Computed values

[r2SCAN with a full core hole] reduced-density amorphous InGaZnO4 (ρ = 4.75 g cm⁻³), O atom (neighbours Zn at 1.91 Å (which has 4 O), Zn at 1.96 Å (4 O), In at 2.09 Å (5 O)), melt-quench model no. 2, without defects, 1 eV smearing, energy calibration from the experimental ZnO peak position (remark: such values missed their lab check; a learned potential made the glass): onset of the O K-edge absorption (where the cross-section reaches 0.25 Mb) = 531.31 eV, centroid of the O K-edge absorption (over 528 to 548 eV) = 538.40 eV, peak energy of the O K-edge absorption (1st of 4 peaks) = 534.6 eV, peak energy of the O K-edge absorption (2nd of 4 peaks) = 537.3 eV, peak energy of the O K-edge absorption (3rd of 4 peaks) = 540.3 eV, peak energy of the O K-edge absorption (4th of 4 peaks) = 542.3 eV